r2SCAN+rVV10 run on β-Si₃N₄(0001) with a mixed termination of 6.0 NH₂ nm⁻² and 6.0 NH nm⁻², etch step (*N)2TiF2 + HCl(g) → (*N)TiClF2 + *NH (HCl breaking the Ti-N back bond; once the site has reacted with 1 HF; Ti in place of the reacting Si atom; the site also has a dative bond to *NH2), 1.50 nm² cell finished: ΔZPE_rxn (separated reactants → product) = 0.15 eV